## triclinic InSbS<sub>3</sub>Se (No. 1)
PBEsol results
remark: doubtful: it relaxed to a cell whose proportions differ from the given one's by over 8%
ΔE<sub>f</sub>: -0.20 eV per atom

## Sr2RuRhO6 (R-3)
r2SCAN results
largest on-site spin moment: 1.844 μ_B

## orthorhombic Pd<sub>3</sub>Rh (No. 47)
r2SCAN results
remark: doubtful
near-Fermi-level density of states (DOS, window half-width ≈ 0.2 eV): 0.989 states/eV per atom
largest on-site spin moment: 1.342 μ_B
total energy with respect to the Pmmn structure: -88.58 meV/atom

## Nb2RuIrO8 (Imm2), +1.5% biaxial strain in the (001) plane
PBEsol results
mean atomic volume: 11.3 Å³/atom

## cubic Co<sub>7</sub>W (No. 225), +2% biaxial strain in the (001) plane
PBEsol+DMFT results
max. long-lived d moment (PM state): 0.909 μ_B
max. d-shell μ<sub>inst</sub>: 1.677 μ_B
quasiparticle mass renormalisation: 1.880

## orthorhombic MnCuIn<sub>2</sub>S<sub>4</sub> (No. 25)
PBEsol results
near-Fermi-level density of states (DOS, window half-width ≈ 0.4 eV): 0.413 states/eV per atom
spin polarization near the Fermi level: -68.04 %
largest on-site spin moment: 3.836 μ_B
configurational energy (I-42m ordering taken as zero): 7.989 meV/atom

## monoclinic SnHfS<sub>2</sub>Se<sub>2</sub> (No. 12)
r2SCAN results
near-Fermi-level density of states (DOS, window half-width ≈ 0.2 eV): 0.106 states/eV per atom

## trigonal ZnSnTe<sub>2</sub> (No. 156)
PET-MAD-S 1.6+D3(BJ) (machine-learned potential) results
ΔE<sub>f</sub>: -0.30 eV per atom

## PtNO2F6 (Cmmm), +1.6% uniaxial strain along [010], other dimensions held
r2SCAN+D3(BJ) results
net magnetization: 0.10 μ_B/atom

## hexagonal FeTe (No. 194)
LDA results
near-Fermi-level density of states (DOS, window half-width ≈ 0.2 eV): 1.203 states/eV per atom
avg. Fermi velocity v<sub>F</sub>: 2.659 10⁵ m/s
spin polarization near the Fermi level: -46.34 %
largest on-site spin moment: 2.171 μ_B
observed: FeTe (P4/nmm): ordered moment 2.3 μB (for Fe, approximate)

## monoclinic C<sub>4</sub>H<sub>8</sub>Cl<sub>2</sub>N<sub>8</sub>Zn (No. 14), at 1.5 GPa
HSE06+D3(BJ) results
conduction-band effective mass: 2.29 m_0

## trigonal Al<sub>6</sub>Se<sub>5</sub>S (No. 156)
PET-OMAD-S+D3(BJ) (machine-learned potential) results
ΔE<sub>f</sub>: -0.64 eV per atom